According to r2SCAN+rVV10, CsMo3S3 (P63/m) has a volume of 23.4 Å³/atom.
At the r²SCAN level, Cu_i^0 in NaO (P63/mmc) (32-atom cell) shows a net spin moment of the cell of 1 μB and a largest spin moment on one atom of 0.278 μB.
At the DFT-LDA level, a neutral Te vacancy in a sheet of GeTe (36-atom cell, Ge-rich) (remark: doubtful: it includes the strain energy of another functional's geometry) shows a formation energy of 1.95 eV.
According to r²SCAN, the (110) surface of Ta3Mo2Fe (P4/mmm) (6.7 Å film) (remark: doubtful) has a work function of 4.72 eV.